Computed values

When tetragonal Al$_{2}$AsIn$_{2}$N$_{3}$ (P-4m2, No. 115) is calculated with r²SCAN, the energy of formation is -0.60 eV/atom. We ran MACE-MPA-0 (machine-learned potential) on orthorhombic MgO$_{4}$Sn$_{3}$ (Cmcm, No. 63) and found that its energy of formation is -1.52 eV/atom. When monoclinic ordered In$_{0.2}$Sc$_{0.2}$Ga$_{0.2}$Al$_{0.4}$N (Cm, No. 8) is calculated with PET-MAD-S 1.6 (machine-learned potential), the energy of formation is -1.14 eV/atom. When Hg3Zn3S4Se2 (P3m1) is calculated with GGA-PBEsol, the energy of formation is -0.44 eV/atom. When Ni2PbO4 (Fd-3m) is calculated with GGA-PBEsol (remark: doubtful), the energy of formation is -0.83 eV/atom. We ran MS-B86bl on trigonal AsGaIn$_{2}$N$_{2}$ (P3m1, No. 156) and found that its energy of formation is 0.09 eV/atom. We ran MACE-MPA-0 (machine-learned potential) on hexagonal Mg$_{5}$Y (P6/mmm, No. 191) and found that its energy of formation is 0.02 eV/atom. We ran PET-OMat-S (machine-learned potential) on monoclinic Ba$_{3}$CdSb$_{4}$Zn (Cm, No. 8) and found that its energy of formation is -0.75 eV/atom. When hexagonal Cl$_{2}$FLa (P6$_{3}$/mmc, No. 194) is calculated with OFR2 (remark: doubtful: it includes the strain energy of another functional's geometry), the energy of formation is -3.14 eV/atom. We ran LDA on tetragonal AgY$_{4}$Zn (P4/mmm, No. 123) and found that its energy of formation is -0.21 eV/atom. When rhombohedral Bi$_{3}$SbSe$_{2}$Te$_{4}$ (R3m, No. 160) is calculated with N12 (remark: doubtful: it includes the strain energy of another functional's geometry), the energy of formation is -0.23 eV/atom. We ran vdW-DF3-opt1 on CdZn2Ga (P4/mmm) and found that its energy of formation is 0.09 eV/atom. We ran WC on tetragonal Ge$_{2}$Hf$_{2}$NbTi (P-4m2, No. 115) (remark: doubtful: it includes the strain energy of another functional's geometry) and found that its energy of formation is -0.71 eV/atom. When trigonal SeSn$_{3}$Te$_{2}$ (P-3m1, No. 164) is calculated with r²SCAN, the energy of formation is -0.30 eV/atom. When cubic RuTa$_{2}$W (Fm-3m, No. 225) is calculated with OFR2, the energy of formation is -0.28 eV/atom. We ran optPBE-vdW on Cs2RbKF4 (P2/m) and found that its energy of formation is -2.86 eV/atom.